First-principles data

## HfTiCu (space group P4/nmm, no. 129), (110) facet, 6.5 Å thick film
MACE-MPA-0 (machine-learned potential) results
γ_surf: 1.72 J m-2

## Hf₆NiSe₂ (space group P6̄2m, no. 189), (101̄0) facet, 12.7 Å thick film
HSE06 results
remark: doubtful: it includes the strain energy of another functional's geometry
γ_surf: 1.31 J m-2

## ordered Mg₀.₅Hg₀.₅S (space group Cm, no. 8), (010) facet, 3.8 Å thick film
HISS results
remark: doubtful: it includes the strain energy of another functional's geometry
γ_surf: 0.32 J m-2

## Ta₅W₄Ru (space group P4/mmm, no. 123), (110) facet, 9.0 Å thick film
HSE06 results
remark: doubtful: it includes the strain energy of another functional's geometry
γ_surf: 3.22 J m-2

## ZrNiSi (space group Imm2, no. 44), (100) facet, 3.9 Å thick film
r2SCAN results
γ_surf: 2.30 J m-2

## Mg₅In (space group Amm2, no. 38), (100) facet, 8.1 Å thick film
HSE06 results
remark: doubtful: it includes the strain energy of another functional's geometry
γ_surf: 0.69 J m-2

## FrCuF₃ (space group I4/mcm, no. 140), (100) facet, 9.9 Å thick film
PET-MAD-S 1.6 (machine-learned potential) results
γ_surf: 0.38 J m-2

## Cs2CuAuCl2Br4 (space group I4/mmm), (100) surface, 3.7 Å film
r2SCAN results
γ_surf: 0.18 J m-2

## SrZrO₃ (space group C2/c, no. 15), (110) facet, 11.1 Å thick film
HSE12 results
remark: doubtful: it includes the strain energy of another functional's geometry
γ_surf: 1.62 J m-2

## Pt5NiCu4 (space group P4/mmm), (110) surface, 3.8 Å film
MACE-MPA-0 (machine-learned potential) results
γ_surf: 1.76 J m-2

## ZrVGe (space group I4/mmm, no. 139), (001) facet, 7.2 Å thick film
r2SCAN+rVV10 results
γ_surf: 1.98 J m-2

## Sc4Zn (space group I4/mmm), (101) surface, 6.4 Å film
GAM results
remark: doubtful: it includes the strain energy of another functional's geometry
γ_surf: 1.71 J m-2

## CsMnBiCl6 (space group P312), (11-20) surface, 3.4 Å film
r2SCAN+rVV10 results
remark: doubtful: it includes the strain energy of another functional's geometry
γ_surf: 0.23 J m-2

## LaIrAl₂ (space group R3m, no. 160), (112̄0) facet, 4.4 Å thick film
r2SCAN results
γ_surf: 1.35 J m-2

## HfNbCN (space group P3m1, no. 156), (112̄0) facet, 6.2 Å thick film
r2SCAN results
γ_surf: 2.99 J m-2

## Sc₄CP₂ (space group Pbam, no. 55), (100) facet, 12.9 Å thick film
HSE06 results
remark: doubtful: it includes the strain energy of another functional's geometry
γ_surf: 1.69 J m-2